DFT results

intermetallic MoMnIr6 in P4/mmm was studied in r²SCAN, where its magnetic moment per atom equals 0.45 μB/atom.

Within r²SCAN, intermetallic CrPt8Ga2 in C2/m is found to have a magnetic moment per atom of 0.00 μB/atom.

intermetallic Ti4TaBi in P-1 was studied in r²SCAN, where its magnetic moment per atom equals 0.32 μB/atom.

Within r²SCAN+rVV10, K2AmCl6 in P21/c is found to have a magnetic moment per atom of 0.56 μB/atom.

Within r²SCAN+rVV10, NpOCl3 in P42/mnm is found to have a magnetic moment per atom of 0.00 μB/atom.

CrMoO4F in P4/nmm was studied in r²SCAN+U, where its magnetic moment per atom equals 0.00 μB/atom.

Within r²SCAN, the yttrium cobalt telluride Y12Co6Te in Im-3 is found to have a magnetic moment per atom of 0.10 μB/atom.

the barium europium fluoride Ba3EuF10 in P-1 was studied in r²SCAN, where its magnetic moment per atom equals 0.36 μB/atom.

NaCrAs2O7 in C2 was studied in r²SCAN+U, where its magnetic moment per atom equals 0.00 μB/atom.

Within r²SCAN, the indium iridium oxide In8IrO8 in Fm-3m is found to have a magnetic moment per atom of 0.06 μB/atom.

Li4Cr3Sn2V3O16 in P1 was studied in r²SCAN+U, where its magnetic moment per atom equals 0.00 μB/atom.

Within r²SCAN, the sodium iron tin sulfide Na3FeSn3S8 in R-3m is found to have a magnetic moment per atom of 0.00 μB/atom.

Within r²SCAN+U, the potassium lithium cerium iodide KLi2CeI6 in R3 is found to have a magnetic moment per atom of 0.10 μB/atom.

Ba3U4N9 in R-3m was studied in r²SCAN, where its magnetic moment per atom equals 0.19 μB/atom.

the potassium rhenium fluoride KReF5 in C2/c was studied in r²SCAN, where its magnetic moment per atom equals 0.00 μB/atom.

the potassium chromium tin sulfide K2Cr2SnS6 in C2/m was studied in r²SCAN, where its magnetic moment per atom equals 0.00 μB/atom.

Within r²SCAN+rVV10, EuBrCl in Pnma is found to have a magnetic moment per atom of 2.33 μB/atom.

the rubidium thallium uranium telluride RbTl3U2Te6 in C2/m was studied in r²SCAN+rVV10, where its magnetic moment per atom equals 0.00 μB/atom.

Within r²SCAN+rVV10, the potassium gadolinium zinc sulfide KGdZnS3 in Cmcm is found to have a magnetic moment per atom of 0.00 μB/atom.

LiZnCrF6 in P-31c was studied in r²SCAN+U, where its magnetic moment per atom equals 0.33 μB/atom.

C16H20CoO10 in P-1 was studied in r²SCAN+rVV10, where its magnetic moment per atom equals 0.06 μB/atom.

intermetallic Sc5Al in Cm was studied in r²SCAN, where its magnetic moment per atom equals 0.29 μB/atom.

the zirconium chromium silicide Zr2CrSi2 in C2/m was studied in r²SCAN, where its magnetic moment per atom equals 0.00 μB/atom.

Sc3Co2Ni7 in R-3m was studied in r²SCAN, where its magnetic moment per atom equals 0.37 μB/atom.